{"formula": "KYVBr6", "sg": "P-31c", "xc": "r²SCAN+U+rVV10 shifted to the HSE06 gap", "long-wavelength refractive index": 1.79, "ε∞": 3.19, "index of refraction n for 589 nm light": 1.82, "Δn(λ → ∞)": 0.026, "optical birefringence at 589 nm": 0.030, "Abbe's number": 31}
{"formula": "Ba3Bi(BO3)3", "sg": "R-3", "xc": "r²SCAN shifted to the HSE06 gap+SOC", "long-wavelength refractive index": 1.89, "ε∞": 3.58, "index of refraction n for 589 nm light": 1.94, "Δn(λ → ∞)": 0.038, "optical birefringence at 589 nm": 0.047, "Abbe's number": 26}
{"formula": "thallium bismuth vanadium bromide TlBiVBr6", "sg": "P-31c", "xc": "r²SCAN+U+rVV10 shifted to the HSE06 gap", "long-wavelength refractive index": 2.10, "ε∞": 4.42, "index of refraction n for 589 nm light": 2.21, "Δn(λ → ∞)": 0.041, "optical birefringence at 589 nm": 0.050, "Abbe's number": 14}
{"formula": "SbO2F", "sg": "Cc", "xc": "r²SCAN shifted to the HSE06 gap", "long-wavelength refractive index": 1.85, "ε∞": 3.41, "index of refraction n for 589 nm light": 1.89, "Δn(λ → ∞)": 0.103, "optical birefringence at 589 nm": 0.113, "Abbe's number": 24}
{"formula": "Cs2SnTeS2", "sg": "C2/m", "xc": "r²SCAN+rVV10 shifted to the HSE06 gap", "long-wavelength refractive index": 2.10, "ε∞": 4.40, "index of refraction n for 589 nm light": 2.23, "Δn(λ → ∞)": 0.288, "optical birefringence at 589 nm": 0.412, "optical absorption edge at 1 μm⁻¹ (direct transitions only) [eV]": 2.85}
{"formula": "Cs3IBr2", "sg": "P-3m1", "xc": "r²SCAN+rVV10 shifted to the HSE06 gap", "long-wavelength refractive index": 1.65, "ε∞": 2.73, "index of refraction n for 589 nm light": 1.68, "Δn(λ → ∞)": 0.003, "optical birefringence at 589 nm": 0.003, "Abbe's number": 32}
{"formula": "C3H5F6FeN4O3P", "sg": "P-1", "xc": "r²SCAN+rVV10 shifted to the HSE06 gap", "long-wavelength refractive index": 1.84, "ε∞": 3.39, "index of refraction n for 589 nm light": 1.96, "Δn(λ → ∞)": 0.256, "optical birefringence at 589 nm": 0.358, "Abbe's number": 8.3}
{"formula": "Na3BiSiO4(CO3)", "sg": "P21/m", "xc": "r²SCAN shifted to the HSE06 gap", "long-wavelength refractive index": 1.75, "ε∞": 3.07, "index of refraction n for 589 nm light": 1.79, "Δn(λ → ∞)": 0.047, "optical birefringence at 589 nm": 0.044, "Abbe's number": 30}